Within r²SCAN, a complex of B at the Si position and Mg at the Si position in 4H-SiC (4H polytype, charge -1, C1 symmetry, local vibrational mode: the 2nd highest of 3, in a phonon gap) (remark: its lab check passed, but had no case like this; the ground state's spin is unsure) is found to have an isotope shift of the harmonic wavenumber (¹⁰B in place of ¹¹B at the defect's B) of 4.9 cm-1.
Within r²SCAN, a complex of B at the Mg position and a missing O atom in rock salt MgO (charge 0, Cs symmetry, local vibrational mode: the 2nd highest of 2, an asymmetric O-B-O stretch) (remark: its lab check passed, but had no case like this; may lie within the host's longitudinal optical band) is found to have an isotope shift of the harmonic wavenumber (¹⁰B in place of ¹¹B at the defect's B) of 17.2 cm-1.
A complex of Li at the Ga position and Si at the Ga position in wurtzite GaN (space group P63mc, #186) (charge 0, Cs symmetry, local vibrational mode: the 9th highest of 11, in a phonon gap) was studied in r²SCAN (remark: its lab check passed, but had no case like this), where its isotope shift of the harmonic wavenumber (³⁰Si in place of ²⁸Si at the defect's Si) equals -5.9 cm-1.
A complex of O at the F position and O at the F position in fluorite CaF2 (charge +1, D2h symmetry, local vibrational mode: the 2nd highest of 2) was studied in r²SCAN (remark: may lie within the host's longitudinal optical band), where its isotope shift of the harmonic wavenumber (¹⁸O in place of ¹⁶O at both of the defect's O) equals -11.9 cm-1.
S at the O position in bixbyite In2O3 (charge 0, C1 symmetry, local vibrational mode: the only one, mainly a stretch of In-S, in a phonon gap) was studied in r²SCAN (remark: its lab check passed, but had no case like this; may lie within the host's longitudinal optical band), where its isotope shift of the harmonic wavenumber (³⁴S in place of ³²S at the defect's S) equals -1.8 cm-1.
A complex of Nb at the Zr position and Si at the Zr position in m-ZrO2 (charge 0, C1 symmetry, local vibrational mode: the highest of 2, mainly a stretch of O-Si) was studied in r²SCAN (remark: its lab check passed, but had no case like this), where its isotope shift of the harmonic wavenumber (³⁰Si in place of ²⁸Si at the defect's Si) equals -5.9 cm-1 and its isotope shift of the harmonic wavenumber (¹⁸O in place of ¹⁶O at an O 1.64 Å from the defect's Si) equals -37.7 cm-1.
Within r²SCAN, a complex of a missing W atom and the H interstitial in 2H-WSe2 (2H polytype, at the measured lattice, charge -2, Cs but nearly C2v symmetry, local vibrational mode: the 2nd highest of 3, an asymmetric W-H-W stretch) is found to have an isotope shift of the harmonic wavenumber (D in place of the defect's H) of -345.9 cm-1 and a harmonic H/D wavenumber ratio (D in place of the defect's H) of 1.411.
Within r²SCAN, a complex of S at the N position and the H interstitial in BN (space group F-43m, #216) (charge 0, C3v symmetry, local vibrational mode: the 2nd highest of 2, a bend or wag of H across its bond to B, 2-fold degenerate) is found to have an isotope shift of the harmonic wavenumber (D in place of the defect's H) of -509.3 cm-1 and a harmonic H/D wavenumber ratio (D in place of the defect's H) of 1.364.
Within r²SCAN, C on O's site next to Si on Hf's site in HfO2 (space group Pca21) (charge +4, at a 4-fold site of O, C1 symmetry, local vibrational mode: the 2nd highest of 5, mainly a stretch of O-C) (remark: its lab check passed, but had no case like this) is found to have an isotope shift of the harmonic wavenumber (¹³C in place of ¹²C at the defect's C) of -35.9 cm-1 and an isotope shift of the harmonic wavenumber (¹⁸O in place of ¹⁶O at an O 1.28 Å from the defect's C) of -25.2 cm-1.
Within r²SCAN, N on S's site next to Re on Mo's site in 2H-MoS2 (space group P63/mmc) (2H polytype, at the measured lattice, charge 0, Cs symmetry, local vibrational mode: the 2nd highest of 4) is found to have an isotope shift of the harmonic wavenumber (¹⁵N in place of ¹⁴N at the defect's N) of -17.4 cm-1.
Within r²SCAN, a complex of Ti at the Al position and the H interstitial in wurtzite AlN (charge -1, Cs symmetry, local vibrational mode: the 3rd highest of 3) is found to have an isotope shift of the harmonic wavenumber (D in place of the defect's H) of -322.0 cm-1 and a harmonic H/D wavenumber ratio (D in place of the defect's H) of 1.352.
Within r²SCAN, a complex of Cl at the S position and the H interstitial in 2H-WS2 (space group P63/mmc, #194) (2H polytype, at the measured lattice, charge -1, Cs symmetry, local vibrational mode: the 4th highest of 5, mostly of atoms other than the defect's H, in a phonon gap) (remark: its lab check passed, but had no case like this) is found to have an isotope shift of the harmonic wavenumber (³⁷Cl in place of ³⁵Cl at a Cl 2.06 Å from the defect's H) of -6.0 cm-1.